First-principles data

rSCAN run on Al6P4SbAs (C222, #21) (remark: doubtful: it includes the strain energy of another functional's geometry) finished: E_form = -0.62 eV per atom
rev-vdW-DF2 run on H8TiN2F6 (P-3m1, #164) finished: E_form = -1.73 eV per atom
GGA-PBEsol run on AlCo3 (R-3m) finished: E_form = -0.20 eV per atom
AM05 run on Zn5S2Se2Te (C2/m, #12) (remark: doubtful: it includes the strain energy of another functional's geometry) finished: E_form = -0.41 eV per atom
BEEF-vdW run on barium lanthanum iridium oxide Ba2LaIrO6 (C2/m, #12) (remark: doubtful: it includes the strain energy of another functional's geometry) finished: E_form = -2.38 eV per atom
BLYP run on LuHf2NbO8 (I-4m2) (remark: doubtful: it includes the strain energy of another functional's geometry) finished: E_form = -3.17 eV per atom
rev-vdW-DF2 run on InGeTe3 (R-3) finished: E_form = -0.16 eV per atom
PET-OMat-S (machine-learned potential) run on CoIrAgAl3 (I4/mmm) finished: E_form = -0.53 eV per atom
GGA-PBEsol run on Ti2Fe2Ir2AlGa (P-4m2) finished: E_form = -0.76 eV per atom
GGA-PBEsol run on SrHSeBr (P63mc, #186) finished: E_form = -1.31 eV per atom
LDA run on intermetallic RuPt6Ni (P4/mmm, #123) finished: E_form = -0.01 eV per atom
GGA-PBEsol run on YUBi2 (P4/mmm) finished: E_form = -0.29 eV per atom
LDA run on LiF2H (R-3m, #166) finished: E_form = -2.54 eV per atom; vs experiment: formation enthalpy = -945.3 kJ/mol, or -2.449 eV/atom (298 K)
GGA-PBEsol run on ordered Hf0.75Ti0.25P (P-6m2, #187) finished: E_form = -1.34 eV per atom
PET-MAD-S 1.6+D3(BJ) (machine-learned potential) run on lithium magnesium mercury fluoride Li2MgHgF6 (P4/mmm, #123) finished: E_form = -2.51 eV per atom
r²SCAN run on intermetallic PtAu3Cu2Al10 (Amm2, #38) finished: E_form = -0.21 eV per atom
PET-OMAD-S (machine-learned potential) run on cesium copper bromide CsCuBr2 (P4/nmm, #129) finished: E_form = -1.10 eV per atom
LDA run on C7H5NS5 (P-1, #2) (remark: doubtful: it includes the strain energy of another functional's geometry) finished: E_form = 0.06 eV per atom
MACE-MPA-0 (machine-learned potential) run on intermetallic AgAl7 (Fm-3m, #225) finished: E_form = 0.02 eV per atom
GGA-PBEsol run on intermetallic MgPt5Pd2 (I4/mmm, #139) finished: E_form = -0.32 eV per atom
GGA-PBEsol run on intermetallic Ti2FeNi9 (P4/mmm, #123) finished: E_form = -0.35 eV per atom
vdW-DF-C09 run on intermetallic Ni4AgCu (Amm2, #38) (remark: doubtful: it includes the strain energy of another functional's geometry) finished: E_form = 0.20 eV per atom
r²SCAN run on CdAl2O4 (R3m) finished: E_form = -2.65 eV per atom; vs experiment: CdAl2O4 (phase not stated): formation enthalpy = -458.8 kcal/mol, or -2.842 eV/atom (298 K)
SevenNet-0 (machine-learned potential) run on Ir3CuAl4 (I4/mmm), I4/mmm order with 42% unlike pairs finished: E_form = -0.81 eV per atom
r²SCAN run on C9Si7 (P3m1) finished: E_form = 0.50 eV per atom
r²SCAN run on barium palladium sulfide BaPdS3 (P63/mmc, #194) finished: E_form = -1.12 eV per atom
HSE06 run on NbPtSe2Te2 (P-3m1, #164) (remark: doubtful: it includes the strain energy of another functional's geometry) finished: E_form = -0.50 eV per atom
N12 run on barium gallium germanide Ba5Ga5Ge (P-6m2, #187) finished: E_form = -0.44 eV per atom
r²SCAN run on Hg5Se4Te (Immm) finished: E_form = -0.09 eV per atom
PET-OMat-S (machine-learned potential) run on WMoIr2Ru4 (Amm2) finished: E_form = -0.22 eV per atom
GGA-PBEsol run on intermetallic RuMn2Al3 (P4/mmm, #123) finished: E_form = -0.36 eV per atom
OFR2 run on intermetallic Zr2Ta3Cr (R-3m, #166) (remark: doubtful: it includes the strain energy of another functional's geometry) finished: E_form = 0.05 eV per atom